Calculated properties

compound; space group; functional; strongest infrared line wavenumber [cm-1]; absolute infrared intensity of the most intense band [km/mol]; sum of infrared (IR) band intensities [km/mol]; frequency of the highest polar LO mode [cm-1]; lab value
orthorhombic Y2ZnS4; Pnma; r2SCAN; 214; 690; 3477; 377; -
YCrGeO5; Pbam; r2SCAN+U and HSE06; 478; 866; 6039; 880; -
rhombohedral LiYSe2; R-3m; r2SCAN; 154; 1180; 1758; 313; -
rhombohedral BiSbTeSe2; R3m; r2SCAN+rVV10 and r2SCAN; 75; 2735; 3029; 189; -
Sr3Cr2O8; P1; r2SCAN+U and HSE06; 874; 1541; 9222; 965; -
monoclinic PrSbO4; P21/c; r2SCAN; 343; 843; 5010; 773; -
La7Mo7O30; R-3; PBEsol+U; 590; 7355; 56942; 854; -
monoclinic Ga7BN8; Cm; r2SCAN; 615; 1986; 15387; 836; -
triclinic BaCuZn2F8; P-1; r2SCAN and HSE06; 418; 452; 2435; 537; -
ZnTe; -; r2SCAN+rVV10 and r2SCAN; 181; 271; 271; 207; zone-centre LO phonon 206 cm⁻¹ (zincblende, single crystal, 298 K, Raman scattering)
PbS; Pnma; r2SCAN+rVV10 and r2SCAN; 99; 637; 1536; 259; PbS (Fm-3m): zone-centre LO phonon 212 cm⁻¹ (single crystal, 298 K, infrared reflectivity oscillator fit)
monoclinic Sc2S3; C2/m; r2SCAN; 242; 915; 4180; 397; -
rhombohedral Sr3GeN3; R-3; r2SCAN; 527; 1808; 6746; 609; -
Rb2Sr2(CO3)3; I213; r2SCAN; 1416; 4764; 9327; 1513; -
tetragonal CoFeAlO4; P4122; r2SCAN+U and HSE06; 375; 942; 5422; 737; -
In2Te5(I); -; r2SCAN+rVV10 and r2SCAN; 53; 450; 1341; 204; -
RbNdTe2; R-3m; r2SCAN+rVV10 and r2SCAN; 104; 553; 663; 161; -
orthorhombic MgMnHfS4; Imma; r2SCAN and PBEsol+U; 175; 1022; 3826; 387; -
orthorhombic PdCrO4; Cmmm; r2SCAN+U and HSE06; 687; 1913; 7618; 819; -
orthorhombic Pr2SiO4Te; Pbcm; r2SCAN; 907; 1079; 6441; 953; -
Sr5Nb4O15; P-3c1; r2SCAN; 219; 5214; 31679; 851; -
Ba2ZnGe2O7; P-421m; r2SCAN; 307; 1449; 6190; 847; -
PdCrSbO6; P42nm; r2SCAN+U and PBEsol+U; 571; 1896; 7052; 756; -
orthorhombic RbMgAsO4·6H2O; Pmn21; r2SCAN+rVV10 and r2SCAN; 3163; 4581; 34186; 3559; -